formula & system & functional & remark & result \\
\hline
the reaction Si2H6* → 2 SiH3* on Rh(211) precovered with 5.6 Cl per nm² & 1.07 nm² cell & RPBE//rev-vdW-DF2 & not checked against measurements; an adsorbed state may be short-lived; only a state on top of the layer, and a chemisorbed one may have been missed; it may split as it lands & Δ$_r$E for separately adsorbed species -2.56 eV \\
reaction CuI* → Cu* + I* on Al/Cu-terminated θ-CuAl2(101) & - & optB88-vdW//rev-vdW-DF2 & this method puts whole depositions too far uphill & Δ$_r$E for separately adsorbed species -0.11 eV \\
H-covered AlN(0001) & reaction SiH2Cl2(g) + H* → SiH2Cl* + HCl(g) (exchange with a surface group; the molecule's Si atom gives one of its own H atoms to the leaving group, and takes the surface's) at a surface Al atom, 3/4-monolayer H on the top-layer atoms, 1.00 nm² in-plane cell & RPBE//r²SCAN+rVV10 & not checked against measurements; other bonds change too & energy of the separated products relative to the separated reactants -0.15 eV \\
cyclo[CH(O)CH$_2$CH$_2$CHCHCH$_2$CH$_2$CH]* + O* → cyclo[CCH(O)CH$_2$CH$_2$CHCHCH$_2$CH$_2$]* + OH* on Ir(100) & - & r²SCAN+rVV10//rev-vdW-DF2 & not checked against measurements & Δ$_r$E for separately adsorbed species -1.07 eV \\
the reaction HCHO* → CH2* + O* on Ru(0001) precovered with 9.8 CO per nm² & 1.02 nm² cell & RPBE//rev-vdW-DF2 & not checked against measurements & Δ$_r$E for separately adsorbed species -0.47 eV \\
hydroxylated α-Al2O3(0001), with 15.3 bridging OH per nm² & reaction O-H* + (O)2SiH2* → (O)3SiH* + H2 (later ligand exchange; following O-H* + SiH2Cl2 → O-SiH2Cl* + HCl and then O-H* + O-SiH2Cl* → (O)2SiH2* + HCl; the grafted Si is bonded to two O of the surface), 1.37 nm² cell & RPBE//r²SCAN+rVV10 & not checked against measurements & E(separated products) − E(initial state) -0.41 eV; energy change to the adsorbed products, before desorption -0.38 eV; volatile by-product desorption energy -0.02 eV \\
the reaction HCOOH* → CHOH* + O* on Mo(321) precovered with 5.4 I per nm² & 1.11 nm² cell & rev-vdW-DF2 & not checked against measurements; the layer rearranges into a higher form than its reference, and a lower one may exist & Δ$_r$E for separately adsorbed species -0.96 eV \\
decomposition of chemisorbed or physisorbed SiHI to surface-bound SiI and H on Co/Si-terminated CoSi$_2$(110) & - & RPBE//rev-vdW-DF2 & not checked against measurements & Δ$_r$E for separately adsorbed species -0.64 eV \\